## monoclinic AuAsP2S7 (C2, No. 5)
r²SCAN+rVV10 results
directionally averaged hole effective mass (harmonic mean): 0.790 m₀

## orthorhombic Li2AgAlN2 (Pmn21, No. 31)
SCAN results
directionally averaged hole effective mass (harmonic mean): 1.768 m₀

## trigonal KAlSiO4 (P31c, No. 159), -1% equibiaxial strain in (0001)
DFT (PBEsol) results
directionally averaged hole effective mass (harmonic mean): 1.871 m₀
elastic strain energy: 1.261 meV per atom
mean in-plane stress σ∥ (positive = tensile): -1.216 GPa

## SnGe3O8 (P2)
DFT (PBEsol) results
remark: doubtful
directionally averaged hole effective mass (harmonic mean): 2.115 m₀